Simulation summary

- scheelite-type KTcO4 (space group I41/a): DFT-r2SCAN shear modulus 13 GPa, Young's modulus 33 GPa
- SrCaMgP2 (space group Cmc21, #36): HSE06, with r²SCAN's spin-orbit correction calculated band gap in the cell 1.82 eV
- LaNiGa (space group Pnma, #62): DFT-r2SCAN shear modulus 27 GPa, Young's modulus 73 GPa
- ScAlTe3 (space group Ama2, #40): the RPA on formation and cohesion (on r²SCAN's orbitals) formation energy by the RPA -1.00 eV per atom, cohesive energy by the RPA 3.76 eV per atom
- K2Ta3Cl9 (space group C2/m): G0W0@HSE06 least direct gap by G0W0 from HSE06 3.06 eV, excess of the least direct gap over the band gap by G0W0 from HSE06 0.02 eV
- Bi6IO12 (space group R-3, #148): DFT-r2SCAN (remark: the magnetic order is undecided) largest atomic moment 0.11 μB, magnetisation 0.04 T
- Ba3Al2P4 (001) (space group Pnma, #62): DFT-r2SCAN surface energy 0.69 J/m2
- ZnBeTe2 (space group P-4m2): GW (G0W0@HSE06) calculated band gap 3.14 eV
- zinc-blende AlAs (space group F-43m, #216): DFT-HSE06 calculated band gap 2.08 eV; vs lab value: band gap 2.2 eV (0 K)
- La3Ni4As4 (space group Immm): r²SCAN+rVV10 density 7.66 g/cm³, energy above competing phases 37 meV/atom, cohesive energy 5.11 eV/atom, states at Fermi level 0.44 per eV per atom
- spinel LiTi2O4 (111) (space group Fd-3m, #227): DFT-r2SCAN surface energy 1.20 J/m2
- cubic KMgCl3: r²SCAN+rVV10 energy of formation -2.27 eV/atom
- Sr2Ag2O5 (space group Pna21), (011) surface: r²SCAN+U+rVV10 surface energy 0.92 J/m2
- Mn2SbO2(PO4) (space group Pnma, #62): r²SCAN+U volume 13.1 Å³/atom
- Ag2BeSnTe4 (space group I-42m, #121): HSEsol energy of formation -0.23 eV/atom
- Tm2Rh3In (space group P-3m1, #164): DFT-r2SCAN volume 17.9 Å³/atom
- Na2Zn2Si2O7 (space group C2221, #20): DFT-r2SCAN energy of formation -2.41 eV/atom
- HfMoN2 (space group Pnma, #62): PBEsol+DMFT at 600 K, paramagnetic mass enhancement by DMFT 1.07, electronic heat capacity coefficient γ by DMFT, per formula unit 2.7 mJ/(mol K²), instantaneous local moment by DMFT 1.686 μB, lasting local moment by DMFT 0.09 μB, paramagnet's gap by DMFT 0.0 eV
- AuCu3-type UIn3: DFT-r2SCAN largest atomic moment 2.56 μB, magnetisation 0.00 T, size of the spin polarisation at Fermi level 0.00 %, lead of parallel spins over the best other order -41 meV per magnetic atom; vs lab value: ordered moment 1 μB (AuCu3 type, for U, neutron diffraction or Mössbauer)
- ScTaC2 (space group I41/amd, #141): DFT-r2SCAN bulk modulus 250 GPa
- RbLiMoO4 (space group P63, #173): DFT-HSE06 calculated least direct gap 6.09 eV, calculated band gap with spin-orbit coupling 6.05 eV
- Sr2O(CN2) (space group Ibam, #72): DFT-r2SCAN net moment 0.00 μB/atom
- CdGa2GeN4 (space group I-42m, #121): DFT-r2SCAN bulk modulus 180 GPa
- Ga2Si2O7 (space group P21/c, #14): G0W0 with spin-orbit coupling calculated band gap 7.06 eV
- KSrBr3 (space group R-3, #148): r²SCAN+rVV10 shear modulus 5 GPa, Young's modulus 13 GPa
- K2Mg3H8 (space group Cmmm): r²SCANh net moment 0.00 μB/atom
- LaMnSi (space group P4/nmm, #129): DFT-PBEsol net moment 0.59 μB/atom; vs lab value: saturation moment per atom 0.08 μB (PbFCl type)
- Hf6O (space group R-3, #148): the RPA on formation and cohesion (on r²SCAN's orbitals) cohesive energy by the RPA 6.63 eV per atom, formation energy by the RPA -0.84 eV per atom
- CoC5H5O4NS·3H2O (space group P21, #4): DFT-HSE06 calculated least direct gap 4.79 eV
- Cs2V5O13 (space group I4mm, #107): r²SCAN+U bulk modulus 19 GPa
- AlSiCN (space group P3m1, #156): diffusion Monte Carlo on cohesion (with LDA's fixed nodes) cohesive energy by diffusion Monte Carlo 6.10 eV per atom
- Na3AsS4 (space group I-43m, #217): DFT-HSE06 calculated band gap 2.64 eV